[MS0] (010) AuAg4Al surface (Cmmm, #65), 6.3 Å thick layer (remark: doubtful: it includes the strain energy of another functional's geometry): surface formation energy = 1.08 J/m^2